compound, space group, case, theory, remark, result
gaseous GeF(dmamp), -, name: (1-dimethylamino-2-methyl-2-propoxo)fluorogermanium, PBE0-D3(BJ)//ωB97X-D3(BJ), not checked against measurements; the ion is at best metastable, VDE of the anion after isomerisation 0.91 eV
"OH-terminated SiO₂(101) (α-cristobalite, single silanols, 4.9 OH nm⁻²)", -, "etch step (*O)3SiH + HCl(g) → (*O)3SiCl + H2(g) (HCl replacing H), 1.63 nm² cell", HSE06-D3(BJ)//r2SCAN+rVV10, not checked against measurements, E_ads of the reactant (negative if bound) -0.50 eV; reaction energy from separated reactants to separated products -0.89 eV; final-state energy relative to the separated reactants (products still adsorbed) -0.98 eV; desorption energy of the gas-phase product 0.09 eV
CH₃C(O)OOH + Ge(OH)₃(GeH₃) → CH₃COOH + Ge(OH)₃(OGeH₃) (in water), -, "undissociated molecules at 1 mol/L in pure water, no explicit solvent", r2SCAN-D4/SMD//B3LYP-D4, checked against only a few measurements, Δ_rG(25 °C) -352.5 kJ/mol
amorphous oxide with a metal composition of In:Ga:Zn = 1:1:2, -, "Zn atom (neighbours O at 1.85, 1.90 and 1.92 Å; nearest metal Zn at 2.72 Å; 1.73 Å from the defect) at an O vacancy (charge +2; the missing O was bonded to 2 In and 2 Zn; nearest metals Zn at 1.7 Å, In at 2.6 Å, Ga at 3.0 Å, Zn at 3.1 Å and Zn at 3.2 Å)", HSE06 ΔSCF on r2SCAN geometries, "not checked against measurements; a learned potential made the glass; includes a lasting rearrangement of the glass; without the cell's charged background, about 0.2 eV higher per unit of positive charge", "Zn 2p chemical shift in binding energy, referenced to the average of all Zn sites in the defect-free film 0.97 eV"
PdAl, P2₁3, "exchange of a host Pd atom with a neighboring Pd vacancy, 3 Å jump with fractional vector 0.2, -0.3, 0.5", LAK + a wind-force scattering model, the same calculation in r2SCAN missed its lab check; its sign is often wrong in transition metals, electron-wind coefficient K = Z*_wind ρ for current along the jump (negative for a push along the electron flow) -247 micro-ohm cm
bare Cu(111) slab, -, "H2O adsorbed on a full inhibitor layer of 2,2,6,6-tetramethyl-3,5-heptanedione (enol) (bound by Hthd → C11H19O2* + ½ H2; 1.3 per nm²), 1.48 nm² cell", transition-state theory on rev-vdW-DF2//r2SCAN+rVV10, r2SCAN+rVV10 missed its lab check on layers' densities and losses; includes a rearrangement of the surface, Arrhenius E_des for intact molecular desorption at 250 °C 0.59 eV; base-10 logarithm of the rate constant for desorption of the intact molecule in s⁻¹ at 150 °C 9.2; base-10 logarithm of the rate constant for desorption of the intact molecule in s⁻¹ at 250 °C 10.6; base-10 logarithm of the rate constant for desorption of the intact molecule in s⁻¹ at 350 °C 11.5; base-10 logarithm of the rate constant for desorption of the intact molecule in s⁻¹ at 450 °C 12.1
ScAl, Pm-3m, F diffusing interstitially, r²SCAN, not checked against measurements, 3D migration energy barrier E_m without zero-point correction 1.06 eV; ZPE-corrected migration barrier for 3D diffusion 1.07 eV
tetragonal (P42/nmc) ZrO2 with Te on 3.12% of the cation sites, -, "stress-free, one quasi-random Zr31TeO64 cell", PBEsol, not checked against measurements, short lattice constant of the pseudocubic cell 5.078 Å; intermediate-length cell edge in the pseudocubic setting 5.078 Å; long-axis lattice parameter of the pseudocubic cell 5.185 Å
transfer of an hfac ligand from adsorbed AlH₂(hfac) to the Ru(0001) surface to leave adsorbed AlH₂, -, hfac: hexafluoroacetylacetonate, r2SCAN+rVV10//rev-vdW-DF2, the same calculation in rev-vdW-DF2 missed its lab check, forward activation barrier from the adsorbed reactant 1.27 eV; transition-state energy relative to the gas-phase reactant -3.28 eV
ligand-exchange intermediate for Ga(C₂H₅)₃(g) + AlH₃(g) → GaH(C₂H₅)₂(g) + AlH₂(C₂H₅)(g), -, "singlet, with both the old and the new bonds", PBE0-D3(BJ)//ωB97X-D3(BJ), not checked against measurements, ΔH(298 K) relative to separated reactants -111.8 kJ/mol
CHCHC adsorbed on Mo(110), -, -, rev-vdW-DF2, -, shortest C–Mo bond length between adsorbate and surface 2.04 Å; maximum C-C bond length within the adsorbate 1.44 Å; maximum C-H bond length within the adsorbate 1.11 Å
wurtzite gallium(III) nitride, P6₃mc, "N-on-Ga antisite (N_Ga), charge -1, spin 1/2, about Cs symmetry, nucleus: Ga with 4 N at 1.91 to 1.98 Å, 3.0 Å from the atom with the most spin, mean of 2 alike", PBEsol on HSE06 geometries, -, nuclear quadrupole coupling constant (NQCC) of gallium-69 14.6 MHz; site spin magnetisation (Voronoi-cell integration) 0.012 electrons
freestanding WS₂ monolayer with adsorbed AlCl₃, -, "coverage 0.72 per nm², intact", HSE06-D3//r2SCAN+rVV10, not checked against measurements, binding energy relative to ½ Al₂Cl₆ (negative = more stable than ½ Al₂Cl₆) -0.37 eV
gas-phase reaction RuF6 + NH3 → RuF5(NH2) + HF, -, -, transition-state theory on r2SCAN-D4//PBE0-D3(BJ), not checked against measurements; the functionals disagree widely; the reactants first form a complex; the barrier from the reactants' complex may be much higher, "log10(k′/s⁻¹), with k′ the pseudo-first-order rate constant at 100 Pa co-reactant and 200 °C 1.1; log10(k′/s⁻¹), with k′ the pseudo-first-order rate constant at 100 Pa co-reactant and 300 °C 1.6; log10(k′/s⁻¹), with k′ the pseudo-first-order rate constant at 100 Pa co-reactant and 400 °C 2.0"
amorphous phosphosilicate with a 1:8 phosphorus-to-silicon atom ratio (represented by Si₃₂P₄O₇₄), -, "reaction Si-O + H2O → Si-OH + H-O of one molecule with one Si-O bond, at one 1.62 Å bond picked for a low transition state, with the attacked Si bonded to 4 O, and the leaving O to 2 Si at an angle of 132° to the bond", PBE0-D3(BJ) on r2SCAN+rVV10 geometries, "barely checked against measurements; the glass is a bond-switching model; probably about 0.2 eV too low, to judge by coupled cluster on molecules", E_TS (vs. free gas + empty glass) 0.33 eV; energy barrier relative to the most stable pre-reaction complex at the bond 0.89 eV
Si-terminated Mo₃Si(110) with one Si atom in the surface plane replaced by Zn, -, -, r2SCAN+rVV10 on rescaled rev-vdW-DF2 geometries, the same calculation in rev-vdW-DF2 missed its lab check on pure metals, substitutional energy of Zn at the Si site (μ_Zn and μ_Si from the pure solids) 1.25 eV; E_segr from a like site at 3.2 Å depth to this site (negative if exothermic) 0.13 eV
wurtzite aluminum nitride, -, "N-site As (As_N), charge +1, spin 1/2, about C3v symmetry, nucleus: Al with 3 N at 1.85 to 1.88 Å and 1 As at 2.27 Å, 2.27 Å from the atom with the most spin, mean of 3 alike", HSE06, the isotropic part lacks core polarization, ²⁷Al principal hyperfine constant A_ii (smallest in magnitude) -7.40 MHz; intermediate-magnitude principal value of the ²⁷Al hyperfine tensor -12.6 MHz; largest-magnitude principal component of A(²⁷Al) -12.9 MHz
"4H-SiC:P (P63mc, [P] = 3.0×10²¹ cm⁻³, 6.25% of Si sites)", -, "periodic array of neutral dopants, site beside 4 C (quasi-cubic), at the undoped r2SCAN lattice, site symmetry 3m, no spin-orbit coupling", r²SCAN, "not checked against measurements; another form is close in energy, and other methods may prefer it", "doped-to-undoped band velocity ratio at the Fermi surface, corrected for supercell band folding 0.98; spectral weight of the band crossing E_F after unfolding 86 %; fraction of the band's weight on phosphorus at the Fermi surface 17 %; projected weight of the undoped band on the atom to be replaced, at the Fermi surface 4.5 %"
adsorbate-free Si₀.₅Ge₀.₅(100) with p(2×2) dimer buckling, -, "one impact of a neutral 25 eV Ar atom, incident along the normal, aimed at a point 0.1 Å from the middle of the widest gap between the top atoms, on a line that passes 0.51 Å from Ge 2.9 Å below the top and 1.52 Å from Ge 4.3 Å below the top, slab at 0 K, depths below the host's highest atom, negative above it", r2SCAN molecular dynamics, "one trajectory, not a mean", kinetic energy (KE) of the bombarding particle after 1.2 fs 25.03 eV; kinetic energy (KE) of the bombarding particle after 7.1 fs 24.99 eV; kinetic energy (KE) of the bombarding particle after 13 fs 24.71 eV; kinetic energy (KE) of the bombarding particle after 19 fs 23.63 eV; kinetic energy (KE) of the bombarding particle after 25.2 fs 20.44 eV; kinetic energy (KE) of the bombarding particle after 32.2 fs 13.54 eV
interstitial H in non-crystalline In-Zn oxide of metal ratio In:Zn = 1:2, -, "charge -1, with H bonded to Zn at 1.81 Å, Zn at 1.90 Å, In at 1.97 Å, and 2.48 Å from the nearest O", r²SCAN, a learned potential made the glass; this method's wavenumbers just missed their lab check, highest harmonic wavenumber of H 1305 cm⁻¹; Bader charge on H -0.48 e
cleavage of free C₆F₁₄⁺ into CF₃CF₂CFCF₂CF₂CF₃ and F with the charge retained on the F fragment, -, parent molecule: perfluorohexane, ωB97M-V//ωB97X-D3(BJ), not checked against measurements, D(0 K) 10.57 eV
c-boron arsenide, -, "B-site Ni (Ni_B), charge -1, 2 unpaired electrons, no free-carrier scattering", PBEsol (partly with r2SCAN force constants) + T-matrix and Boltzmann transport, "the same calculation in r2SCAN missed its lab check on dopants that give free carriers; leaves out scattering by the defect's spin or reorientation; from a small supercell, whose images affect the defect strongly; sensitive to a small gap between the defect's levels", "lattice thermal conductivity κ_L (300 K, 1e17 defects/cm³) 1220 W m⁻¹ K⁻¹; lattice thermal conductivity at 300 K for a defect concentration of 1 × 10¹⁸ cm⁻³ 1010 W m⁻¹ K⁻¹; lattice thermal conductivity at 300 K for a defect concentration of 1 × 10¹⁹ cm⁻³ 429 W m⁻¹ K⁻¹; 300 K lattice thermal conductivity at a defect density of 1E20 cm-3 89.3 W m⁻¹ K⁻¹"
the gas-phase ion-pair formation e⁻ + C2F5CH2OH → C2F5⁻ + CH2OH⁺ + e⁻, -, "parent molecule: 2,2,3,3,3-pentafluoro-1-propanol", r2SCAN-D4//ωB97X-D3(BJ), not checked against measurements, thermochemical reaction threshold ΔE(0 K) 9.68 eV
HfPdSi, Pnma, "r2SCAN structure, axes b < a < c", r2SCAN with spin–orbit coupling, "its Fermi surface is small, so slight doping could change this greatly", ballistic conductance per unit area across the (001) plane 0.0324 ×10¹⁵ S/m²; ballistic conductance per unit area across the (100) plane 0.0390 ×10¹⁵ S/m²; ballistic conductance per unit area across the (010) plane 0.0496 ×10¹⁵ S/m²; ballistic conductance per unit area across the (110) plane 0.0484 ×10¹⁵ S/m²; ballistic conductance per unit area across the (101) plane 0.0353 ×10¹⁵ S/m²; ballistic conductance per unit area across the (011) plane 0.0470 ×10¹⁵ S/m²
"Al(CH₃)₃_ads → Al(CH₃)₂_ads + CH₃_ads on CuAl₂(001) (θ phase, Al termination, 21.9 preadsorbed Cu/nm²)", -, 1.46 nm² cell, rev-vdW-DF2, "this method missed its lab check on clean surfaces' barriers; the layer has a lower arrangement that the search missed; the barrier may be too high, as the path starts above the reactants' lowest state; the surface itself rearranges; counts from the reactant's rearranged layer; the top may be too high, as its layer is in a higher form than the reactant's; the layer is metastable", "transition-state energy relative to the gas-phase reactant -1.11 eV; ΔE_a,app (covered − clean), with gas-phase reference states -0.29 eV"
gas-phase reaction GeH4 + H2O → GeH3(OH) + H2, -, -, transition-state theory on ωB97M-V//PBE0-D3(BJ), not checked against measurements; the barrier from the reactants' complex may be much higher, "log10(k′/s⁻¹), with k′ the pseudo-first-order rate constant at 100 Pa co-reactant and 200 °C -17.8; log10(k′/s⁻¹), with k′ the pseudo-first-order rate constant at 100 Pa co-reactant and 300 °C -13.9; log10(k′/s⁻¹), with k′ the pseudo-first-order rate constant at 100 Pa co-reactant and 400 °C -11.2"
the gas-phase oxidative addition RuCl2(CO)2 + H2 → RuH2Cl2(CO)2, -, -, ωB97M-V on a saddle from the learned potential OrbMol-v2, not checked against measurements; DFT didn't confirm this saddle, electronic energy of the transition structure in step 2 of the 2-step singlet mechanism referenced to the isolated reactants -18.3 kJ/mol
InGaZnO₄ in the R3m structure with 11.1% Ge occupancy of the Zn positions (dopant density 1.4×10²¹ cm⁻³), -, "crystal with Ga and Zn in separate layers, periodic array of neutral dopants, at the undoped r2SCAN lattice, no spin-orbit coupling", LAK on r2SCAN geometries, not checked against measurements, number of delocalised electrons contributed per dopant 2
sinoite (disilicon dinitride oxide), -, "oxygen–silicon divacancy (V_O–V_Si), charge -3, spin 1/2, about C1 symmetry, nucleus: N with 2 Si at 1.61 to 1.62 Å, 3.77 Å from the atom with the most spin", HSE06, -, smallest-magnitude principal value of the ¹⁴N hyperfine tensor 3.44 MHz; ¹⁴N A-tensor eigenvalue of intermediate magnitude 3.46 MHz; principal ¹⁴N hyperfine coupling constant of largest magnitude 4.86 MHz; core contribution to A_iso(¹⁴N) -0.29 MHz
"Cu₂O(100) surface bearing 5.6 bridging OH groups per nm², representing the native oxide of copper", -, "bis(ethylcyclopentadienyl)ruthenium adsorbed on a full inhibitor layer of bis(dimethylamino)dimethylsilane (bound by SiMe2(NMe2)2 + H* → SiC4H12N* + C2H7N; 1.4 per nm²), 1.43 nm² cell, gas at 10 Pa", transition-state theory on r2SCAN+rVV10, not checked against measurements; with estimated vibrations, "lg θ_eq for molecular adsorption at 250 °C, with no reactions considered -6.9"
beta-silicon nitride, -, "Si-O pair (Si_N–Oᵢ), charge 0, spin 1/2, on the N site with 3 Si at a mean 1.74 Å, about C1 symmetry, nucleus: N with 3 Si at 1.72 to 1.75 Å, 3.33 Å from the atom with the most spin", PBEsol on HSE06 geometries, this charge is never the stable one, ¹⁴N Fermi contact hyperfine constant 3.30 MHz; axial part b of the ¹⁴N hyperfine interaction (A∥ = a_iso + 2b) 1.21 MHz; ¹⁴N nuclear quadrupole coupling constant -2.11 MHz; site spin magnetisation (Voronoi-cell integration) 0.032 electrons
unsupported (101) nanosheet comprising 7 cationic layers of m-Hf₀.₅Zr₀.₅O₂ (P21/c), -, "Hf and Zr in alternate planes, bare", HSE06 on r2SCAN+rVV10 geometries, not checked against measurements, surface energy (mean of both faces) 1.63 J/m²; ΔE vs. bulk monoclinic (P21/c) 599.4 meV per cation; absolute electrostatic potential energy difference between the vacuum regions on either side of the slab 0.01 eV